[r2SCAN meta-GGA] low-density a-InGaZnO4 (ρ = 5.24 g/cm³), O atom (bonded to 2 In and 1 Ga at 1.82 to 2.14 Å), defect-free quenched configuration #4 (remark: such values missed their lab check; a learned potential made the glass): ¹⁷O quadrupolar coupling constant C_Q = 4.92 MHz, EFG asymmetry parameter η = 0.75
[(RPA+rSE)@PBEsol//r2SCAN+rVV10] hydroxylated low-quartz SiO2(0001) with 9.7 × 10^14 cm⁻² geminal silanols, after adsorbing 1.4 × 10^14 cm⁻² HCl, reaction HCl(g) → HCl(surface, split or whole), periodic surface cell, 1.44 nm² in area (remark: not checked against measurements): mean reaction energy between zero coverage and this coverage = -0.21 eV